formula	symmetry	method	result
orthorhombic TiAlGe	Cmcm, orthorhombic	r²SCAN with the coupling to phonons	Sommerfeld coefficient γ in r2SCAN 3.56 mJ/(mol K²)
monoclinic CuHgMn2O6	C2/m, monoclinic	r²SCAN+U	net moment 0.00 μB/atom
tetragonal Ag2ZnSnS4	I-42m, tetragonal	r²SCAN, on the structure from HSEsol	electronic permittivity in r2SCAN 6.79
Mn3Fe4	I4/mmm	r2SCAN	density 7.29 g/cm³; energy above competing phases 62 meV/atom; cohesive energy 3.99 eV/atom; states at Fermi level 0.75 per eV per atom